Computed values

| Compound | Space group | System | Method | Computed E_g (direct) [eV] |
|---|---|---|---|---|
| HgGeTeO6 | P312 | - | hybrid DFT (HSE06) | 3.177 |
| KVCl6 | F-43m, No. 216 | +1% uniaxial strain along [111] | DFT (r2SCAN) | 0.965 |
| BaAgCrTe3 | P21/m, No. 11 | spins alternating (010) planes | DFT-PBEsol | 0.204 |
| SnF4 | I-43m | - | SCAN | 3.641 |
| HfSSe | P63mc | - | rev-vdW-DF2 | 1.508 |
| Si2H4O2SSe | Pc, No. 7 | at 3 GPa | GLLB-SC | 5.302 |
| Hf2STe3 | C2/m, No. 12 | +3% biaxial strain in the (100) plane | HSE06+D3(BJ) | 0.667 |
| TlNO2 | P3121, No. 152 | -1.2% biaxial strain in the (0001) plane | RS-DDH | 3.773 |